First-principles data

Al_5 cluster on clean Si-Co-Si-trilayer-terminated CoSi₂(111), most stable configuration found, no reaction with the surface | RPBE (remark: the same calculation in r2SCAN+rVV10 missed its lab check; the flat form isn't level) | Eb = [n E_adatom/slab − E_cluster/slab − (n − 1) E_slab]/n: -0.46 eV | reaction energy for cluster(N) → cluster(N−1) + isolated adatom, all adsorbed: -1.12 eV | per-atom energy with the bulk metal as zero: -0.19 eV | Eb/n relative to isolated gas-phase atoms (positive = bound): 3.35 eV | dissociation energy into adsorbed 3-atom and 2-atom clusters: 0.13 eV